r²SCAN run on zirconium hafnium nitride (ZrHfN2) in P4/mmm, (1 1 0) surface, 9.1 Å thick finished: work function = 2.02 eV
GGA-PBE run on Ta3Ge5Si(0 0 1) in C2, 13.5 Å thick finished: surface energy per unit area = 1.68 J m-2
SevenNet-l3i5 (machine-learned potential) run on sodium cobalt gallium oxide (Na2CoGaO4) in C2/m, (0 1 0) surface, 4.4 Å thick finished: surface energy per unit area = 0.84 J m-2
GGA-PBE run on Ga4N3P in P3m1 finished: a-axis lattice constant = 3.370 Å, lattice constant c = 11.21 Å
DFT-LDA run on chalcopyrite CuInSe2, Pb_{In}, site fraction 1/8 (remark: doubtful: it includes the strain energy of another functional's geometry) finished: energy of substitution = 1.11 eV
r2SCAN+D3(BJ) run on W2Mo2S5Se3 in P3m1, neutral H interstitial, 36-atom cell finished: largest atomic shift in the host crystal = 0.057 Å
PET-OMat-S (machine-learned potential) run on MoGeSi in P21/m finished: lowest q = 0 optical phonon frequency ν_opt (minus sign if imaginary) = 110.5 1/cm
GFN1-xTB (tight binding) run on SiGe7 in P-43m finished: Hill shear modulus = 34.67 GPa, aggregate Young's modulus Y (VRH) = 89.10 GPa, mixing energy relative to Si and Ge in the Fd-3m structure = -18.91 meV/atom, Poisson's ratio (Hill) = 0.285, Vickers hardness (empirical model) = 5.234 GPa, polycrystalline P-wave velocity = 4.990 km/s